Formula; Symmetry; Method; p-type pinning energy E_pin(p) − E_VBM [eV]; n-type doping limit below the CBM [eV]
trigonal MgZn2N2; P-3m1, #164; r2SCAN with HSE06 band edges; 0.21; 0.23
BeTe; F-43m; r2SCAN with HSE06 band edges; -0.98; 0.62